Simulation summary

clean GaN(0001)-2×2 with Ga adatoms, neutral Be atom on Ga's site, 1.05 nm² cell | HSE06-D3(BJ)//r²SCAN+rVV10 (remark: r2SCAN+rVV10 missed its lab check; the polar slab has an unscreened field) | segregation energy from the fifth atomic layer to an adatom's place (negative if favourable) 1.69 eV | segregation energy from the fifth atomic layer to the top atomic layer (a threefold site) (negative if favourable) -0.74 eV | relative energy of the impurity in the third vs. the fifth atomic layer (negative if the third is more stable) -0.18 eV
clean GaN(0001)-(2×2) surface with Ga adatoms, neutral Al atom on Ga's site, 1.05 nm² cell | HSE06-D3(BJ)//r²SCAN+rVV10 (remark: r2SCAN+rVV10 missed its lab check) | segregation energy from the fifth atomic layer to an adatom's place (negative if favourable) 2.21 eV | segregation energy from the fifth atomic layer to the top atomic layer (a site that bears an adatom) (negative if favourable) 0.62 eV | segregation energy from the fifth atomic layer to the top atomic layer (a threefold site) (negative if favourable) 0.36 eV | relative energy of the impurity in the third vs. the fifth atomic layer (negative if the third is more stable) -0.09 eV
clean GaN(0001)-2×2 with Ga adatoms, neutral Ca atom on Ga's site, 1.05 nm² cell | r²SCAN+rVV10 (remark: this method missed its lab check; includes a rearrangement of the surface; the dopant has lost some of that site's bonds; the polar slab has an unscreened field) | segregation energy from the fifth atomic layer to an adatom's place (negative if favourable) -0.26 eV
clean GaN(0001)-(2×2) surface with Ga adatoms, neutral Mg atom on Ga's site, 1.05 nm² cell | RPBE//r²SCAN+rVV10 (remark: r2SCAN+rVV10 missed its lab check; the polar slab has an unscreened field) | segregation energy from the fifth atomic layer to an adatom's place (negative if favourable) 0.75 eV | segregation energy from the fifth atomic layer to the top atomic layer (a site that bears an adatom) (negative if favourable) -0.33 eV | segregation energy from the fifth atomic layer to the top atomic layer (a threefold site) (negative if favourable) -0.52 eV | relative energy of the impurity in the third vs. the fifth atomic layer (negative if the third is more stable) -0.19 eV
clean GaN(0001)-(2×2) surface with Ga adatoms, neutral In atom on Ga's site, 1.05 nm² cell | HSE06-D3(BJ)//r²SCAN+rVV10 (remark: r2SCAN+rVV10 missed its lab check) | segregation energy from the fifth atomic layer to an adatom's place (negative if favourable) -1.31 eV | segregation energy from the fifth atomic layer to the top atomic layer (a site that bears an adatom) (negative if favourable) -0.77 eV | segregation energy from the fifth atomic layer to the top atomic layer (a threefold site) (negative if favourable) -0.47 eV | relative energy of the impurity in the third vs. the fifth atomic layer (negative if the third is more stable) 0.02 eV